{"compound": "monoclinic Rb2Si2S5", "space_group": "C2/c", "method": "r2SCAN+rVV10", "energy of formation [eV per atom]": -1.18}
{"compound": "orthorhombic NaSr2BiS4", "space_group": "Imma", "method": "r2SCAN+rVV10", "energy of formation [eV per atom]": -1.65}
{"compound": "ScTiNi4", "space_group": "F-43m", "method": "DFT-r2SCAN", "energy of formation [eV per atom]": -0.39}
{"compound": "RaAc2MnS5", "space_group": "I4/mcm", "method": "r2SCAN+rVV10", "energy of formation [eV per atom]": -2.24}
{"compound": "orthorhombic V2Rh3Ir3", "space_group": "Pmmm", "method": "DFT-r2SCAN", "energy of formation [eV per atom]": -0.48}
{"compound": "monoclinic Cs4Ti3S14", "space_group": "C2/c", "method": "r2SCAN+rVV10", "energy of formation [eV per atom]": -1.22}
{"compound": "monoclinic Rb2AcPuTe4", "space_group": "P2/m", "method": "r2SCAN+rVV10", "energy of formation [eV per atom]": -1.60}
{"compound": "V3CrAl2C2", "space_group": "P3m1", "method": "DFT-r2SCAN", "energy of formation [eV per atom]": -0.47}